Task: estimate the DFT (r2SCAN) result for cubic HfPtCuIn (space group F-43m).
Answer: mean density of states in a window of roughly ±0.4 eV centred on E_F 0.334 states/eV per atom

Task: estimate the GFN1-xTB (tight binding) result for O substituting for S in 1T-NbS2 (space group P-3m1) (1 in 18) (remark: doubtful: it relaxed to a cell whose proportions differ from the given one's by over 8%).
Answer: mean density of states in a window of roughly ±0.4 eV centred on E_F 0.865 states/eV per atom

Task: estimate the DFT (r2SCAN) result for the neutral Ag vacancy in tetragonal AgAl2Te4 (space group P-42m) (cell size N_atoms = 28).
Answer: mean density of states in a window of roughly ±0.4 eV centred on E_F 0.206 states/eV per atom

Task: estimate the DFT-PBEsol result for a La substitutional on Ta (6-fold site) in Ta4AlC3 MAX phase (x_La = 4.17%).
Answer: mean density of states in a window of roughly ±0.4 eV centred on E_F 0.260 states/eV per atom

Q: What does r2SCAN+D3(BJ) give for Zr2Pt4S6AsSe5 (space group P3m1) (middle pair)?
A: The mean density of states in a window of roughly ±0.4 eV centred on E_F is 0.210 states/eV per atom.

Task: estimate the DFT (r2SCAN) result for Mn substituting for V in TiVMo2N4 (space group P3m1) (1 in 4) (remark: doubtful: the cells may differ in a second way, such as a distortion that only some of them made, so their differences needn't come from the stated change).
Answer: mean density of states in a window of roughly ±0.4 eV centred on E_F 0.449 states/eV per atom

Q: What does DFT (r2SCAN) give for an In substitutional on Au in orthorhombic Co2AuSn (space group Pmmm) (12.5% In-doped, +1% (100) epitaxial strain ({110} in tetragonal indexing))?
A: The mean density of states in a window of roughly ±0.4 eV centred on E_F is 0.864 states/eV per atom, the electron spin polarization in an energy window around E_F is -49.94 %, the net magnetic moment of the simulation cell (spin only) is 18.97 μB and the largest atomic spin magnetic moment is 1.413 μB.

Task: estimate the DFT-PBEsol result for the neutral N vacancy in tetragonal HfZrCN (space group I-4m2) (cell size N_atoms = 32).
Answer: mean density of states in a window of roughly ±0.4 eV centred on E_F 0.252 states/eV per atom

Q: What does DFT (LDA) give for a neutral Rh-on-Si antisite in tetragonal MgRh2Si (space group P4/mmm) (cell size N_atoms = 32)?
A: The mean density of states in a window of roughly ±0.4 eV centred on E_F is 0.403 states/eV per atom.

Task: estimate the SOGGA result for Ca2NiSi3 (space group P-62m).
Answer: mean density of states in a window of roughly ±0.4 eV centred on E_F 0.364 states/eV per atom

Task: estimate the rev-vdW-DF2 result for Si substituting for Al in LaGaAl (space group P63/mmc) (1 in 8).
Answer: mean density of states in a window of roughly ±0.4 eV centred on E_F 0.558 states/eV per atom

Task: estimate the HSE12s result for triclinic Zr8ZnCd3O2 (space group P1).
Answer: mean density of states in a window of roughly ±0.4 eV centred on E_F 0.624 states/eV per atom and ΔH_mix relative to Zr4Zn2O (C2/m) and Zr4Cd2O (C2/m) 11.93 meV/atom